Sn (Pm-3m) by PBE -> density of states N(E) averaged over approximately EF ± 0.4 eV 0.581 states/eV per atom, max. Γ phonon freq. (computed cell) 110.5 cm^-1
strontium hafnium ruthenium oxide Sr₂HfRuO₆ (I4/m, no. 87) by LAK -> density of states N(E) averaged over approximately EF ± 0.4 eV 0.240 states/eV per atom, spin polarization near the Fermi level -99.89 %, maximum site-projected spin moment 1.423 μB
TaAsCl (P6₃mc, no. 186) by PBE -> density of states N(E) averaged over approximately EF ± 0.4 eV 0.551 states/eV per atom
NbWAl10 (R-3) by WC -> density of states N(E) averaged over approximately EF ± 0.4 eV 0.217 states/eV per atom
indium silver oxide InAgO (Pma2, no. 28), uniaxial [010] strain of +1.6%, laterally clamped by optB88-vdW -> density of states N(E) averaged over approximately EF ± 0.4 eV 0.147 states/eV per atom
MnSe (manganese monoselenide) (F4̄3m, no. 216), non-spin-polarized by r²SCAN (remark: doubtful) -> density of states N(E) averaged over approximately EF ± 0.4 eV 0.935 states/eV per atom
nickel cobalt telluride NiCo₂Te₄ (Fd3̄m, no. 227) by MS2 -> density of states N(E) averaged over approximately EF ± 0.4 eV 0.430 states/eV per atom
PtGa intermetallic (P4/mmm, no. 123) by r²SCAN -> density of states N(E) averaged over approximately EF ± 0.4 eV 0.315 states/eV per atom